| formula | space group | functional | remark | energy of mixing from ZrTe3 and TiTe3 in the P21/m structure [meV/atom] |
|---|---|---|---|---|
| ZrTiTe6 | Pm | PET-MAD-S 1.6 (machine-learned potential) | doubtful: it includes the strain energy of another functional's geometry | 5.629 |